First-principles data

compound; symmetry; system; theory; remark; result
trigonal HfSn2Se6; #164; neutral Se-site vacancy (VSe) (site 3 of 3), 36-atom cell, from the pure elements; LDA; doubtful: it includes the strain energy of another functional's geometry; defect formation energy 1.33 eV
AuSn5Sb4; I4/mmm; neutral Sn-on-Sb antisite (site 1 of 2), 30-atom cell, from the pure elements; r²SCAN; -; defect formation energy 0.18 eV
tetragonal PdPtSn4; #123; -; GGA-PBEsol; -; volume 22.5 A^3/atom
monoclinic La3Al3TlSn2; #8; -; SevenNet-0 (machine-learned potential); -; bulk modulus B 51 GPa
CsKC2; Pnma; (010) surface, 11.7 Å film; HISS; -; CBM depth below vacuum 0.64 eV
monoclinic VNiGe; #11; -; GGA-PBEsol; -; lowest optical phonon frequency at Γ (imaginary shown as negative) 98.78 cm-1
Nb5Se4; I4/m; Pt substituting for Nb (12-fold site), 20% Pt; r2SCAN+D3(BJ)-ATM; -; density of electronic states g(E) within roughly 0.4 eV on either side of the Fermi level 0.521 states/eV per atom
hexagonal SrRuGe3; #194; (11-20) surface, 9.2 Å film; HSE; doubtful: it includes the strain energy of another functional's geometry; surface formation energy 1.19 J/m^2
monoclinic WMo2Se3Te3; #8; two-dimensional (2D) nanosheet, 2 layers; r2SCAN+D3(BJ); doubtful; E_vac − E_VBM 4.76 eV
orthorhombic Ni5GeAs2; #71; -; r²SCAN; -; volume 12.6 A^3/atom
hexagonal Y3Pd2Ga3Ge; #189; (10-10) surface, 12.7 Å film; GGA-PBEsol; -; density of electronic states g(E) within roughly 0.2 eV on either side of the Fermi level 0.492 states/eV per atom
triclinic Pt2Pd13; #2; neutral Pd-site vacancy (VPd) (site 1 of 7), 30-atom cell, Pd-rich; HSE; doubtful: it includes the strain energy of another functional's geometry; defect formation energy 1.21 eV